Computed values

formula; case; functional; remark; result
thermal ALD of Ru on Ru(10-15) using sequential pulses of Ru(C6H6)(chd), O2 and H2; doses: 10 Pa for 2 s then 100 Pa for 10 s then 100 Pa for 10 s, with 5 s purges, chd: 1,3-cyclohexadiene; a mean-field microkinetic model on r2SCAN+rVV10//rev-vdW-DF2 (worse than guessing on published processes); "this model missed its lab check; every site acts as a step edge in the model; the precursor already loosens a ligand as it lands; the model has no sink for the precursor's carbon, so any that stays limits growth; no growth of Ru; that may be false, as this functional puts deposition too far uphill; a gap in growth may be false, as a full layer can jam in the model"; "net Ru growth per cycle (100 °C) 0.00 atoms/nm²; net Ru growth per cycle (200 °C) 0.00 atoms/nm²"
thermal ALD of RuSi on Ru/Si-terminated CsCl-type RuSi(110) from Ru(EtCp)2, then SiH3N(CH3)2; doses: 10 Pa for 2 s then 100 Pa for 10 s, with 5 s purges; a mean-field microkinetic model on r2SCAN+rVV10//rev-vdW-DF2 (worse than guessing on published processes); "this model missed its lab check; growth from the precursor alone may be false; the model has no sink for the precursor's carbon, so any that stays limits growth; no growth of RuSi, with solid C favoured; that may be false, as this functional puts deposition too far uphill"; "net Ru growth per cycle (100 °C) 0.00 atoms/nm²; net Si growth per cycle (100 °C) 0.00 atoms/nm²; net Ru growth per cycle (200 °C) 0.00 atoms/nm²; net Si growth per cycle (200 °C) 0.00 atoms/nm²; net Ru growth per cycle (400 °C) 0.00 atoms/nm²; net Si growth per cycle (400 °C) 0.00 atoms/nm²"